Ti3Mo2Ir (Cmmm); r²SCAN; single-crystal elastic constant C44: 63.3 GPa; single-crystal elastic constant C55: 45.0 GPa; single-crystal elastic constant C66: 92.4 GPa
C₁₀H₇F₃O₃ (P-1, triclinic); r2SCAN+rVV10; single-crystal elastic constant C45: 1.2 GPa; single-crystal elastic constant C46: -1.6 GPa; single-crystal elastic constant C56: 1.1 GPa